We ran ωB97X-D3(BJ) on gaseous FeCpMe(CO)2 (name: dicarbonyl(cyclopentadienyl)(methyl)iron) and found that its Hirshfeld charge q(Fe) is 0.04 e, its Hirshfeld charge of the cyclopentadienyl ligand is 0.09 e, its sum of Hirshfeld atomic charges over the CH3 ligand is -0.14 e and its Hirshfeld charge on each CO ligand is 0.00 e.